Simulation summary

Ca2MnGeO6 in P21/c was studied in r2SCAN+U, where its theoretical electronic band gap equals 1.65 eV.
Li4Pt2SnSi in P-4m2 was studied in r²SCAN, where its theoretical electronic band gap equals 0.00 eV.
LaBiF6 in P-6m2 was studied in r²SCAN, where its theoretical electronic band gap equals 6.07 eV.
Within PBE, KCrI4 in R-3 is found to have a theoretical electronic band gap of 0.00 eV.
Te4Se5 in P1 was studied in r2SCAN+rVV10, where its theoretical electronic band gap equals 0.34 eV.
FeF3 in Amm2 was studied in r2SCAN+U, where its theoretical electronic band gap equals 3.75 eV.
Within r2SCAN+U, K2Co(SeO3)2 in R-3m is found to have a theoretical electronic band gap of 3.75 eV.
Within HSE06, FrCsTe in Pnma is found to have a theoretical electronic band gap of 2.36 eV.
Within HSEsol, Ag2S in Cmcm is found to have a theoretical electronic band gap of 1.98 eV. In the lab, Ag2S (P21/c) shows a band gap of 0.9 eV (300 K).
Within r2SCAN+U, Fe2O(AsO4) in C2/c is found to have a theoretical electronic band gap of 0.92 eV.
Ta3SI4Br3 in P3m1 was studied in r2SCAN+D3, where its theoretical electronic band gap equals 0.78 eV.
ZrPCl in P63mc was studied in PBE, where its theoretical electronic band gap equals 2.03 eV.